K2PtSeS [Pmmm, orthorhombic], ε_biax = -1.6% in the (001) plane
functional: DFT-LDA
maximum first-shell Pt–neighbour separation r_max: 2.431 Å
strain perpendicular to the (001) plane: 1.031 %

Pt3Ag [Cmmm], -1.5% uniaxial strain along [001]
functional: DFT (PBEsol)
maximum first-shell Pt–neighbour separation r_max: 2.797 Å
strain averaged over the two transverse directions: 0.479 %

orthorhombic PtSi
functional: DFT (PBEsol)
maximum first-shell Pt–neighbour separation r_max: 2.904 Å

Ti3Pt2CuAl6 [Imm2, orthorhombic], ε_biax = +2% in the (010) plane
functional: DFT-LDA
maximum first-shell Pt–neighbour separation r_max: 2.891 Å
strain perpendicular to the (010) plane: -1.855 %

TiSn2PtS8 [P2/m, monoclinic], -1.5% [100] uniaxial strain
functional: PBE+D3(BJ)
maximum first-shell Pt–neighbour separation r_max: 2.399 Å
strain averaged over the two transverse directions: 0.528 %

Pt2Pd2GeSi3 [Pm, monoclinic], -2.4% [100] uniaxial strain
functional: r2SCAN meta-GGA
maximum first-shell Pt–neighbour separation r_max: 3.020 Å
strain averaged over the two transverse directions: 0.790 %

Co2CuPtAl4 [P1, triclinic], +0.8% [001] uniaxial strain
functional: r2SCAN meta-GGA
maximum first-shell Pt–neighbour separation r_max: 3.013 Å
strain averaged over the two transverse directions: -0.237 %

PtNiAl2 [Pmn21, orthorhombic], ε_biax = +0.5% in the (100) plane
functional: DFT (PBE)
maximum first-shell Pt–neighbour separation r_max: 2.792 Å
strain perpendicular to the (100) plane: -0.446 %

Pt5Pd2NiSi8 [Pm], +1.2% uniaxial strain along [010]
functional: DFT (PBE)
maximum first-shell Pt–neighbour separation r_max: 2.948 Å
strain averaged over the two transverse directions: -0.409 %

PtNi2 [Immm], -1% uniaxial strain along [100]
functional: DFT (PBEsol)
maximum first-shell Pt–neighbour separation r_max: 2.605 Å
strain averaged over the two transverse directions: 0.321 %

CoPtSi2 [P21, monoclinic], ε_biax = -1% in the (001) plane
functional: DFT (PBE)
maximum first-shell Pt–neighbour separation r_max: 3.011 Å
strain perpendicular to the (001) plane: 1.796 %

PtPdF8 [C2], -1% uniaxial strain along [100]
functional: DFT (PBE)
maximum first-shell Pt–neighbour separation r_max: 2.041 Å
strain averaged over the two transverse directions: 0.399 %

PtNi3Ge2Si2 [Pm, monoclinic], ε_biax = +1.5% in the (001) plane
functional: DFT (PBE)
maximum first-shell Pt–neighbour separation r_max: 2.971 Å
strain perpendicular to the (001) plane: -1.451 %

TaPtS4 [P2/m], at 1.5 GPa
functional: r2SCAN+D3(BJ)
maximum first-shell Pt–neighbour separation r_max: 2.419 Å
relative volume variation: -3.659 %

Pt2SSe2Te [Pm, monoclinic], ε_biax = -1.2% in the (100) plane
functional: PBE+D3(BJ)
maximum first-shell Pt–neighbour separation r_max: 2.668 Å
strain perpendicular to the (100) plane: 1.843 %

InPtZn [Imma, orthorhombic]
functional: DFT (PBEsol)
maximum first-shell Pt–neighbour separation r_max: 3.071 Å

PtNiGeSi [Pmc21, orthorhombic], +3% [001] uniaxial strain
functional: DFT (PBEsol)
maximum first-shell Pt–neighbour separation r_max: 2.932 Å
strain averaged over the two transverse directions: -1.056 %

LaZn2Pt3 [Cmmm, orthorhombic]
functional: DFT (PBEsol)
maximum first-shell Pt–neighbour separation r_max: 3.350 Å

FeCoPtNi [Pmmm, orthorhombic], ε_biax = -0.8% in the (001) plane
functional: DFT (PBE)
maximum first-shell Pt–neighbour separation r_max: 2.616 Å
strain perpendicular to the (001) plane: 0.794 %

PtPdGe2 [Pmc21, orthorhombic], +1% [001] uniaxial strain
functional: DFT (PBEsol)
maximum first-shell Pt–neighbour separation r_max: 2.991 Å
strain averaged over the two transverse directions: -0.388 %

PtCuAl4 [Cmmm, orthorhombic], P = 6 GPa
functional: r2SCAN meta-GGA
maximum first-shell Pt–neighbour separation r_max: 2.826 Å
relative volume variation: -4.462 %

Fe2PtNi9 [Cmmm], +1.6% uniaxial strain along [100]
functional: DFT (PBEsol)
maximum first-shell Pt–neighbour separation r_max: 2.554 Å
strain averaged over the two transverse directions: -0.484 %

CoPtGeSi [P21, monoclinic], -1.2% [100] uniaxial strain
functional: DFT (PBE)
maximum first-shell Pt–neighbour separation r_max: 2.962 Å
strain averaged over the two transverse directions: 0.534 %

PtNiSi2 [Pmn21, orthorhombic], ε_biax = -2% in the (001) plane
functional: DFT (PBE)
maximum first-shell Pt–neighbour separation r_max: 2.857 Å
strain perpendicular to the (001) plane: 2.057 %